When MgB2TiO6 (space group R-3) (+1.6% (11-20) biaxial strain) is calculated with SevenNet-0 (machine-learned potential), the cell volume per atom is 10 Å³/atom. When VTa2C3 (space group P-3m1) is calculated with PET-OMat-S (machine-learned potential), the cell volume per atom is 11 Å³/atom. When NbBiRb2O6 (space group Fm-3m) is calculated with rSCAN, the cell volume per atom is 14 Å³/atom. When NbMoS4 (space group P-6m2) (-1.2% (0001) biaxial strain) is calculated with GFN1-xTB (tight binding), the cell volume per atom is 17 Å³/atom.